Simulation summary

We ran transition-state theory on ωB97M-V//r2SCAN+rVV10 on the reaction O-[C2H6ClSi]* + HfCl4 → O-HfCl3* + [C2H6ClSi]Cl at a full inhibitor layer of dichlorodimethylsilane (bound by SiMe2Cl2 + H* → SiC2H6Cl* + HCl; 2.8 per nm²) on amorphous SiO2 with 4.1 OH/nm² (1.45 nm² cell, gas at 10 Pa) (remark: not checked against measurements; one patch of a glass that a learned potential made; the slab has a lower form; with estimated vibrations) and found that its log10 of the net turnover frequency in s⁻¹ at 150 °C, neglecting competing reactions is -15.6, its log10 of the net turnover frequency in s⁻¹ at 250 °C, neglecting competing reactions is -12.8 and its log10 of the net turnover frequency in s⁻¹ at 350 °C, neglecting competing reactions is -10.9.
We ran transition-state theory on r2SCAN+rVV10 on the reaction MoCl5 → MoCl4* + Cl* at a full inhibitor layer of hexafluoroacetylacetone (enol) (bound by Hhfac → C5HO2F6* + ½ H2; 2.8 per nm²) on clean (100) surface of TiN (1.78 nm² cell, gas at 10 Pa) (remark: not checked against measurements; a product has no bond to the surface, and might desorb; an unconfirmed saddle; other bonds change too; the adsorbed precursor is ionized, so this holds only at about one per cell; the product can fall back, so it assumes a further step that takes 1 s; with estimated vibrations) and found that its log10 of the net turnover frequency in s⁻¹ at 250 °C, neglecting competing reactions is -3.7, its log10 of the net turnover frequency in s⁻¹ at 400 °C, neglecting competing reactions is -6.1 and its log10 of the net turnover frequency in s⁻¹ at 550 °C, neglecting competing reactions is -7.7.
When the reaction PH2(tBu) → PH(tBu)* + H* (PH2(tBu) = (tert-butyl)phosphine) on amorphous HfO2 with 6.7 OH/nm² (1.19 nm² cell, gas at 10 Pa) is calculated with transition-state theory on ωB97M-V//r2SCAN+rVV10 (remark: r2SCAN+rVV10 missed its lab check on sticking probabilities; from a constrained structure, not a true saddle; one patch of a glass that a learned potential made; other bonds change too; the product can fall back, so it assumes a further step that takes 1 s; with estimated vibrations), the log10 of the net turnover frequency in s⁻¹ at 150 °C, neglecting competing reactions is -24.5, the log10 of the net turnover frequency in s⁻¹ at 250 °C, neglecting competing reactions is -22.4, the log10 of the net turnover frequency in s⁻¹ at 350 °C, neglecting competing reactions is -21.0 and the log10 of the net turnover frequency in s⁻¹ at 450 °C, neglecting competing reactions is -20.0.
When the reaction benzaldehyde → C7H6O* (in which the surface's Si-N bond parts) on amorphous Si3N4 with 4.3 NH2 and 4.3 NH per nm² (1.16 nm² cell, gas at 10 Pa) is calculated with transition-state theory on r2SCAN+rVV10 (remark: this method missed its lab check on sticking probabilities; its edge-sharing tetrahedra may be unusually reactive; one patch of a glass that a learned potential made; the product can fall back, so it assumes a further step that takes 1 s; the slab has a lower form), the log10 of the net turnover frequency in s⁻¹ at 150 °C, neglecting competing reactions is -7.1, the log10 of the net turnover frequency in s⁻¹ at 250 °C, neglecting competing reactions is -6.1, the log10 of the net turnover frequency in s⁻¹ at 350 °C, neglecting competing reactions is -5.7 and the log10 of the net turnover frequency in s⁻¹ at 450 °C, neglecting competing reactions is -6.8.
When the reaction [C6H15O3Si]* + Hf(NMe2)4 → NMe2* + [C6H15O3Si]Hf(NMe2)3* (Hf(NMe2)4 = tetrakis(dimethylamido)hafnium) at a full inhibitor layer of trimethoxy(propyl)silane (bound by Si(nPr)(OMe)3 → SiC6H15O3* + ½ H2; 1.9 per nm²) on bare (0001) face of ruthenium (1.57 nm² cell, gas at 10 Pa) is calculated with transition-state theory on rev-vdW-DF2//r2SCAN+rVV10 (remark: not checked against measurements; an unconfirmed saddle; the product can fall back, so it assumes a further step that takes 1 s; with estimated vibrations), the log10 of the net turnover frequency in s⁻¹ at 150 °C, neglecting competing reactions is -22.9, the log10 of the net turnover frequency in s⁻¹ at 250 °C, neglecting competing reactions is -21.6 and the log10 of the net turnover frequency in s⁻¹ at 350 °C, neglecting competing reactions is -21.3.
When the reaction HfCl4 → HfCl3* + Cl* at a full inhibitor layer of HCOOH (bound by HCOOH → CHO2* + ½ H2; 7.4 per nm²), less one molecule per cell, on bare (110) face of tungsten (1.48 nm² cell, gas at 10 Pa) is calculated with transition-state theory on optB88-vdW//r2SCAN+rVV10 (remark: not checked against measurements; the product can fall back, so it assumes a further step that takes 1 s; with estimated vibrations), the log10 of the net turnover frequency in s⁻¹ at 150 °C, neglecting competing reactions is -11.6, the log10 of the net turnover frequency in s⁻¹ at 250 °C, neglecting competing reactions is -9.3 and the log10 of the net turnover frequency in s⁻¹ at 350 °C, neglecting competing reactions is -8.4.
When the reaction O-H* + MoCl5 → O-MoCl4* + HCl at a full inhibitor layer of hexafluoroacetylacetone (enol) (bound by Hhfac + OH* → C5HO2F6* + H2O; 2.7 per nm²), less one molecule per cell, on amorphous Al2O3 with 7.2 OH/nm² (1.11 nm² cell, gas at 10 Pa) is calculated with transition-state theory on r2SCAN+rVV10 (remark: not checked against measurements; one patch of a glass that a learned potential made; the slab has a lower form; with estimated vibrations), the log10 of the net turnover frequency in s⁻¹ at 250 °C, neglecting competing reactions is 1.2, the log10 of the net turnover frequency in s⁻¹ at 400 °C, neglecting competing reactions is 0.5 and the log10 of the net turnover frequency in s⁻¹ at 550 °C, neglecting competing reactions is 0.1.
We ran transition-state theory on optB88-vdW//r2SCAN+rVV10 on the reaction SiH4 → SiH3* + H* on bare (111) face of copper (0.88 nm² cell, gas at 10 Pa) (remark: r2SCAN+rVV10 missed its lab check on sticking probabilities; assumes that the H is carried off; the saddle may be that of another motion) and found that its log10 of the net turnover frequency in s⁻¹ at 150 °C, neglecting competing reactions is 2.8, its log10 of the net turnover frequency in s⁻¹ at 250 °C, neglecting competing reactions is 2.7, its log10 of the net turnover frequency in s⁻¹ at 350 °C, neglecting competing reactions is 2.6 and its log10 of the net turnover frequency in s⁻¹ at 450 °C, neglecting competing reactions is 2.5.